First-principles data

When a ferroelectric Pca2_1 Hf₀.₅Zr₀.₅O₂(001) film sandwiched between Ti-terminated TiN(111) electrodes under short-circuit conditions (8 cation planes thick, ordered alloy, rock-salt TiN strained to fit the film, abrupt single-domain model, polarization counted from cubic fluorite, with V in place of all the outermost cations and 1/2 O added for each outermost cation at its top interface, polarized away from the top interface) is calculated with LDA on r2SCAN+rVV10 geometries (remark: the same calculation in HSE06 missed its lab check; some inner layers became distorted; sensitive to spin), the n-type Schottky barrier with polarisation pointing away from the interface is 1.89 eV, the electron injection barrier at the electrode to which the polarization points is 0.42 eV, the Φp (P pointing away from the interface) is 2.10 eV and the φBp at the interface where P points from the film into the electrode is 3.57 eV. When the recoil ejection of Hf from the surface of rearranged form of bare monoclinic HfO2(001), then modified (added HCl: 0.9 per nm²) (Hf launched straight out along the surface normal, 5×Hf-O + 1×Hf-Cl bonds, 1.97 Å under the highest atom, A = 1.06 nm², T = 0 K) is calculated with r2SCAN molecular dynamics (remark: not checked against measurements; it probably comes clear as an ion, and the cost of making it neutral is counted; may be off, as the trajectory didn't conserve energy well; it passes close to another atom), the minimum recoil energy for the Hf to leave as HfClO₂ is 17.1 eV. When the tungsten impurity atom on the (111) facet of iridium in Fm3̄m (W substituting for a mid-terrace surface Ir atom on unreconstructed vicinal (332), close-packed B-type steps (triangular microfacet), terrace width 12.5 Å, one W per 8.1 Å of step) is calculated with PBEsol, the local magnetic moment on W is 0.0 μB. When an O vacancy with 2 La in place of 2 Hf beside it near the interface of amorphous HfO2 on amorphous InGaZnO4 (5.7 Å into the amorphous HfO2 from interface 1) is calculated with HISS (remark: one site in one model; a lower structure may be missing; a hybrid's energy for a metal is a doubtful reference; not checked against measurements), the passivation reaction energy (negative if exothermic) exchanging atoms with double hcp La and hcp Hf (Fermi level at mid-gap of amorphous InGaZnO4) is 3.43 eV.